Calculated properties

## Y2TaNbO8 in C222
DFT-PBE results
remark: doubtful
hole eff. mass (directional harmonic avg.): 2.820 m₀

## (1 0 0)-oriented CsBaI3 surface in Pnma, 9.1 Å slab
PBEsol+D3(BJ) results
ionization potential (IP): 6.0 eV

## PbV2O6 in C2/m, two-dimensional structure, N = 2 layers
DFT (LDA) results
ionization potential (IP): 7.8 eV

## HfGeZrTiO8 in I-4
WC results
electron effective mass m*: 2.39 m₀

## (1 0 0)-oriented ordered PtGe0.5Si0.5 surface in Pmn21, 7.3 Å slab
DFT-PBE results
vacuum work function: 4.7 eV

## (0 1 0)-oriented Mg2Be4P3N surface in Cm, 5.3 Å slab
HSE06@PBE results
EA: 3.8 eV

## SiTiN2 in R-3m
MS2 results
DOS near E_F (about ±0.2 eV): 0.149 states/eV per atom

## CaMg2 in P63/mmc
DFT-PBEsol results
lattice parameter a: 6.229 Å
c-axis length: 9.863 Å
ρ_calc: 1.778 g cm⁻³
average nearest-neighbor distance ⟨d_NN⟩: 3.225 Å
shortest interatomic distance d_min: 3.062 Å
observed: a = 6.23, c = 10.12 Å (hexagonal, phase in as-cast multiphase Mg-Ca-Mn-Zr-Y alloy, XRD)